Simulation summary

compound & symmetry & case & functional & remark & result \\
\hline
NaMoO2 & R-3m & (11-20) surface, 8.5 Å film & PBEsol & - & work function 2.4 eV \\
tetragonal yttrium(III) phosphate(1 1 0) slab & - & 9.7 Å film & r2SCAN & - & mean distance to the nearest neighbour 1.666 Å; distance between the film's outermost nuclei 9.113 Å; shortest distance between two atoms 1.529 Å \\
HfTi2(1 0 0) slab & C2/m & 10.6 Å film & r2SCAN+D3(BJ)-ATM+SOC & - & density of states within about 0.2 eV of the Fermi level 1.192 states/eV per atom \\
ordered GaP0.5As0.5 & Pm & neutral P-site vacancy (site 2 of 3), 24-atom cell & LDA & - & calculated gap between filled and empty levels 0.000 eV \\
CdSiN2 & R3m & (11-20) surface, 9.5 Å film & PBE & - & surface energy 0.2 J/m2 \\
rhombohedral chromic bromide & - & sheet, 2 layers & PBEsol & - & ionization potential 6.2 eV \\
KO3Cl phase II & R3m & Sr substitutional on K, 1 in 7 & PET-OMat-S (machine-learned potential) & doubtful: it relaxed to a cell whose proportions differ from the given one's by over 8% & substitution energy -2.1 eV \\
lithium-intercalated graphite (LiC6) & - & (10-10) surface plane, 14.9 Å film & r2SCAN & - & work function 5.6 eV \\